FeAsS (space group P21/c), (010) surface, 5.6 Å film by DFT-HSE06 (remark: doubtful) => VBM depth below vacuum 5.1 eV
Ga3Al2As4Sb (space group Cm), P substituting for As (site 2 of 4), 1 in 12 by DFT-PBE (remark: doubtful: it includes the strain energy of another functional's geometry) => substitution energy E$_{sub}$ -0.1 eV
CuAg$_{5}$GaSn (space group Amm2, #38) by DFT-PBEsol => electronic density of states near the Fermi level (within about 0.4 eV) 0.300 states/eV per atom, energy of mixing ΔE$_{mix}$ (reference states: Cu$_{6}$GaSn and Ag$_{6}$GaSn, both in space group P-6m2) 35.76 meV atom⁻¹
ordered InTe$_{0.5}$Se$_{0.5}$ (space group R3m, #160), two-dimensional crystal, 3L by revPBE+D3 => calculated minimum vertical band gap 0.651 eV
Al$_{2}$Cu (space group C2/m, #12), (100) surface, slab thickness = 13.4 Å by DFT-r2SCAN => vacuum work function 4.3 eV
BaTaSbO$_{6}$ (space group P312, #149), (11-20) surface, slab thickness = 8.1 Å by SevenNet-0 (machine-learned potential) => γ$_{surf}$ 0.9 J/m2
SnGe5Si2 (space group P3m1), As substituting for Sn, 1 in 4 by DFT-r2SCAN => substitution energy E$_{sub}$ 0.1 eV
WVO4 (space group Cmmm) by DFT-PBE => formation energy from the elements -2.2 eV/atom
ordered Hf$_{0.5}$Ti$_{0.5}$O$_{2}$, slab model of the (100) surface, ~8 Å thick, outermost O replaced by S by DFT-HSE06 => VBM depth below vacuum 8.2 eV
KAgBr$_{2}$ (space group P-3m1, #164), (10-10) surface, slab thickness = 14.7 Å by PBE+D3 (remark: doubtful: it includes the strain energy of another functional's geometry) => γ$_{surf}$ 0.2 J/m2
KLaTi$_{2}$O$_{6}$ (space group P4/mmm, #123), barium substitutional on lanthanum (Ba$_\text{La}$), 1-in-4 replacement by HSEsol (remark: doubtful) => net spin magnetisation per cell 0.000 μB, largest atomic spin magnetic moment 0.000 μB
CaF$_{2}$ (space group Pnma, #62), (010) surface, slab thickness = 8.9 Å by PBEsol+D3(BJ) => VBM depth below vacuum 7.7 eV; vs measured: CaF2 (Fm-3m): ionisation energy 11.96 eV (printed as work function, Fermi energy plus half the gap)
Ga$_{3}$N$_{2}$As (space group I-4m2, #119), (100) surface, slab thickness = 3.5 Å by PBE+D3(BJ) (remark: doubtful) => vacuum work function 3.8 eV
AgAlTe$_{2}$ (space group Fdd2, #43) by RPBE => calculated bandgap energy 1.3 eV; vs measured: AgAlTe2 (chalcopyrite, I-42d): band gap 2.35 eV
Hf4NbC3N2 (space group Imm2) by PET-OMAD-S (machine-learned potential) => lowest optical phonon frequency at Γ (imaginary shown as negative) 98.22 1/cm
α-SnS (space group Pnma), Pb substituting for Sn, 1 in 16 by DFT (LDA) => calculated largest spacing between adjacent energy levels near the Fermi level 0.642 eV, calculated E$_{gap}$ (HOMO-LUMO) 0.642 eV; vs measured: undoped SnS (Pnma): band gap 1.08 eV (300 K, optical absorption)
PdNiBi$_{2}$ (space group P-3m1, #164) by MACE-MPA-0 (machine-learned potential) => Hill shear modulus 30.21 GPa, Young's modulus E in the Hill approximation 80.48 GPa, C$_{11}$ 116.8 GPa, C$_{12}$ 69.12 GPa, C$_{13}$ 58.12 GPa, C$_{33}$ 114.9 GPa
orthorhombic MgGeN2 (space group Pna21), (100) surface, 5.5 Å film by DFT-PBE => EA 3.4 eV
Sc3AlN4 (space group Pm-3m) by DFT (LDA) => V/N 10 Å^3/atom
Sn$_{2}$PbCdSeTe$_{3}$ (space group Pmmm, #47) by MACE-MPA-0 (machine-learned potential) => V/N 31 Å^3/atom
ordered In$_{0.5}$Al$_{0.5}$P (space group R3m, #160), neutral aluminum monovacancy (V$_\text{Al}$) (site 2 of 4), 48-atom supercell, elemental reference states by r2SCAN+D3(BJ)-ATM (remark: doubtful: it includes the strain energy of another functional's geometry) => defect formation energy 5.4 eV
TaWSe4 (space group C2/m), sheet, 1 layer by PBE+D3(BJ) => formation energy from the elements -0.5 eV/atom
As2S3 (space group P-1), sheet, 2 layers by PBE+D3(BJ) => VBM depth below vacuum 5.5 eV
HfMoN$_{2}$ (space group P-6m2, #187), (11-20) surface, slab thickness = 4.5 Å by DFT-PBEsol => γ$_{surf}$ 1.9 J/m2